Mg2CuGaSe4 (I-42m) (on the lattice of Mg2CuGaS4) was studied in BEEF-vdW, where its computed band gap equals 1.66 eV.
ordered Cd0.6Hg0.4Se (R3m) (ε_biax = +1% in the (10-10) plane) was studied in DFT-PBEsol (remark: without LO-TO splitting), where its highest optical phonon frequency at Γ equals 186 cm^-1.
Within DFT-PBEsol, Tl2Sn2S3 (C2/m) is found to have a bulk modulus B0 of 31 GPa.
Within DFT-r2SCAN, SrAl2C2 (P-3m1) is found to have an a-axis lattice constant of 3.519 Å, a lattice parameter c of 6.587 Å, a ρ of 3.894 g/cm³ and a mean distance to the closest neighbouring atom of 2.237 Å.
SnPbGe2Si2 (P-1) was studied in WC (remark: doubtful: it includes the strain energy of another functional's geometry), where its ΔH_mix relative to SnGeSi (C2/m) and PbGeSi (C2/m) equals 5.675 meV/atom.
Ga5PAs4 (I-4m2) was studied in DFT-PBEsol, where its hole conductivity effective mass (directional harmonic mean) equals 0.098 m_0, its modulus of rigidity (Hill average) equals 45.04 GPa, its E_VRH equals 111.9 GPa, its c11 equals 140.3 GPa and its c12 equals 25.09 GPa.
Within MACE-MPA-0 (machine-learned potential), AgBGeO4 (I-4) is found to have a c44 of 30.67 GPa, a Poisson's ratio (Hill) of 0.353, a longitudinal wave speed cL in a polycrystal of 5.674 km s⁻¹, a polycrystalline shear wave velocity of 2.702 km s⁻¹ and a θD from elastic constants of 390.3 K.
Within SCAN+rVV10, YAgS2 (P-421m) is found to have a ΔEf of -1.61 eV atom⁻¹.
B3PAsSb (P3m1) (under uniaxial strain of -1.6% in the [0001] direction) was studied in DFT-r2SCAN, where its atomic volume equals 14.3 Å3/atom.
Within r2SCAN-L, AgTaPt2 (Pmm2) is found to have a D(E) averaged from about 0.2 eV below to about 0.2 eV above EF of 0.579 states/eV per atom and a mean carrier speed at the Fermi energy of 5.212 10⁵ m/s.
InGaAlVAs4 (Pm) was studied in DFT-r2SCAN, where its shortest As–neighbor distance in the first coordination shell equals 2.447 Å and its maximum first-shell bond length around arsenic equals 2.626 Å.
ZrNbN2 (Pmma) (keeping the TaNbN2 lattice) was studied in SCAN, where its D(E) averaged from about 0.2 eV below to about 0.2 eV above EF equals 0.367 states/eV per atom.
Within MACE-MPA-0+D3(BJ) (machine-learned potential), Be2Zn3Se3Te2 (R3m) (remark: without LO-TO splitting) is found to have a highest optical phonon frequency at Γ of 527 cm^-1.
Within PET-OMAD-S (machine-learned potential), AgCd2AlSe4 (I-42m) is found to have a ΔEf of -0.57 eV atom⁻¹.
In2N (R-3m) was studied in r2SCAN+rVV10 (remark: doubtful: it includes the strain energy of another functional's geometry), where its ΔEf equals 0.14 eV atom⁻¹.
Within PET-OMAD-S (machine-learned potential), ordered In0.5Al0.5Bi (P-4m2) (keeping the InAlSb2 lattice) is found to have a lowest zone-center optical phonon frequency (negative if imaginary) of 10.55 cm^-1.
Within DFT (LDA), Ti6GaSn2 (P-62m) is found to have a ΔEf of -0.39 eV atom⁻¹.
BaRuAs (P4/nmm) (ε_biax = +1% in the (001) plane) was studied in PET-OMat-S (machine-learned potential), where its lowest zone-center optical phonon frequency (negative if imaginary) equals 59.94 cm^-1.
Ni2CuGa (P4/mmm) (+2.25% shear, axes [110] and [001]) was studied in DFT-r2SCAN (remark: without LO-TO splitting), where its highest optical phonon frequency at Γ equals 281 cm^-1.
Cs2KRbAu4Se4 (Imm2) (under uniaxial strain of -2% in the [100] direction) was studied in DFT-PBEsol, where its atomic volume equals 32.6 Å3/atom.
Within DFT (LDA), SnGe4C (P3m1) is found to have a θD from elastic constants of 323.3 K.
Sr2Co3O5 (Immm) was studied in rigid-ion Morse (force field) (remark: doubtful: the cell is unstable against strain in DFT), where its modulus of rigidity (Hill average) equals 51.77 GPa, its E_VRH equals 132.6 GPa, its Poisson's ratio (Hill) equals 0.280, its longitudinal wave speed cL in a polycrystal equals 5.560 km s⁻¹, its polycrystalline shear wave velocity equals 3.072 km s⁻¹ and its θD from elastic constants equals 432.5 K.
Ni5AuSn6 (R-3) (-2.25% biaxial strain in the (0001) plane, other dimensions held) was studied in PBEsol+DMFT, where its highest long-lived on-site d-electron moment in the paramagnetic (PM) phase equals 0.063 μB, its largest instantaneous d-shell magnetic moment equals 0.964 μB and its QP mass enhancement equals 1.185.
Within DFT-PBEsol, Fe2Ni (C2/m) is found to have an a-axis lattice constant of 4.011 Å, a b lattice parameter of 4.009 Å, a lattice parameter c of 4.606 Å, a ρ of 8.484 g/cm³, a mean distance to the closest neighbouring atom of 2.428 Å and an average distance between Ni and its 8 nearest neighbours of 2.442 Å.